{"compound": "MgMn2Zn", "space_group": "F-43m", "method": "r²SCAN", "magnetization M [Bohr magnetons per atom]": 0.02}
{"compound": "La₄AsO₂", "space_group": "C2/m", "method": "r2SCAN+rVV10", "remark": "the magnetic order is undecided", "magnetization M [Bohr magnetons per atom]": 0.08}
{"compound": "Hf₂S₅", "space_group": "Pmma", "method": "r2SCAN+rVV10", "magnetization M [Bohr magnetons per atom]": 0.00}
{"compound": "Sr₄Co₃RuO₁₂", "space_group": "Pnnm", "method": "r2SCAN+U", "remark": "the magnetic order is undecided", "magnetization M [Bohr magnetons per atom]": 0.65}